First-principles data

Compound	Method	Remark	k$_{hop}$ per path along the easiest direction (T = 25 °C) [s⁻¹]	k$_{hop}$ per path along the easiest direction (T = 100 °C) [s⁻¹]	k$_{hop}$ per path along the easiest direction (T = 250 °C) [s⁻¹]	k$_{hop}$ per path along the easiest direction (T = 400 °C) [s⁻¹]
a single Ru adatom on Ta(110) with Zr in a quarter of its top layer	transition-state theory on r2SCAN+rVV10	not checked against measurements; the slab's magnetism may be an artefact; the added element's arrangement is assumed	9.1e-12	4.7e-07	0.11	110